Calculated properties

PBE gives CdHgZnSe3 [P3m1] a calculated electronic band gap of 0.0 eV.

rev-vdW-DF2 gives an ultrathin sheet of GaSe (double layer, interlayer rotation 180°, Se–Se eclipsed across the interface) a calculated electronic band gap of 1.5 eV.

GFN1-xTB (tight binding) predicts that ZrWSSe3 [P-3m1] (2 + 2 superlattice) (remark: doubtful: it relaxed to a cell whose proportions differ from the given one's by over 8%) has a calculated electronic band gap of 0.0 eV.

PBE predicts that PbGePAs [Cm, no. 8] has a calculated electronic band gap of 0.0 eV.

GW (G0W0@PBE) gives zinc-blende SiGe [F-43m] (1 + 1 superlattice) a calculated electronic band gap of 1.1 eV. In experiments on Si0.5Ge0.5 (alloy, amorphous), the optical gap is 1.43 eV (film, hydrogenated a-Si,Ge:H, about 50 at.% Ge, magnetron sputtered, Tauc plot).

HSE06@PBE predicts that a sheet of In2SeS (two layers, parallel, Se over S) has a calculated electronic band gap of 2.0 eV.

r²SCAN+D3(BJ) predicts that In2AlGaO6 [R3, no. 146] (SL with (m, n) = (1, 1)) has a calculated electronic band gap of 2.6 eV.

PBE gives Cd2ZnHgSe2Te2 [Pc, no. 7] (SL with (m, n) = (2, 2)) (remark: doubtful: the gap is so narrow that the bands may be crossed or inverted) a calculated electronic band gap of 0.1 eV.

PBE+D3(BJ) predicts that an ultrathin sheet of WSe2 (parallel-stacked bilayer, Se on top of W) has a calculated electronic band gap of 1.3 eV.

r²SCAN+D3(BJ) predicts that NaCl has a calculated electronic band gap of 6.1 eV. As measured, NaCl (Fm-3m) has a band gap of 9.0 eV (approximate, optical absorption).

LDA predicts that W2S3Te [P3m1] has a calculated electronic band gap of 0.5 eV.

PBE+D3(BJ) predicts that a sheet of CdCl2 (two layers, turned 180°, Cl over a deeper Cl) has a calculated electronic band gap of 3.8 eV.

PBE+D3(BJ) predicts that an ultrathin sheet of InPN2 (parallel-stacked bilayer, N on top of In) has a calculated electronic band gap of 0.0 eV.

HSE06 gives PbCl2 [P42/mnm, no. 136] a calculated electronic band gap of 3.9 eV. When PbCl2 (orthorhombic, Pnma) is measured, the band gap is 4.88 eV (298 K).

r²SCAN+rVV10 predicts that LiGaO2 [P3m1, no. 156] has a calculated electronic band gap of 1.3 eV. As measured, LiGaO2 (Pna21) has a band gap of 5.2 eV.

PBE predicts that TaMo [Pm-3m] (1 + 1 superlattice) has a calculated electronic band gap of 0.0 eV.

PBE+D3(BJ) gives an ultrathin sheet of BiSbSTe2 (two monolayers in the same orientation, tellurium above tellurium) a calculated electronic band gap of 0.5 eV.

HSE06 predicts that rhombohedral LiNbO3 [R3c, no. 161] has a calculated electronic band gap of 5.0 eV. When it is measured, the optical gap is 3.81 eV (powder, direct allowed Tauc fit, UV-Visible Tauc plot).

rSCAN gives an ultrathin sheet of NiBr2 (bilayer, one layer rotated by 180°, Br over deeper-lying Br) a calculated electronic band gap of 1.7 eV.

r2SCAN predicts that Pd2SiGe [Pmc21] (1 + 1 superlattice) has a calculated electronic band gap of 0.0 eV.

PBE predicts that an ultrathin sheet of HfSTe has a calculated electronic band gap of 0.0 eV.

r2SCAN gives an ultrathin sheet of InSbSe2Te (parallel-stacked bilayer, Te on top of In) (remark: doubtful: so small a gap may close between the k-points) a calculated electronic band gap of 0.1 eV.

HSE06@PBE predicts that WMoS2Te2 [P3m1, no. 156] has a calculated electronic band gap of 0.9 eV.

GW (G0W0@PBE) predicts that Ge4S2TeSe [Pm, no. 6] (SL with (m, n) = (1, 1)) has a calculated electronic band gap of 0.2 eV.